Simulation summary

With r2SCAN, we obtain for In2TaVO8 [Amm2] (remark: doubtful: it includes the strain energy of another functional's geometry) an excess enthalpy over a mechanical mixture of Cmcm InVO4 and Cmcm InTaO4 of 8.695 meV atom⁻¹.